Simulation summary

With HSE, we obtain for interstitial Co in zinc-blende GeSi in F-43m (remark: this charge state isn't settled) a nearest-neighbor Co-Si distance (charge state +1) of 2.42 Å.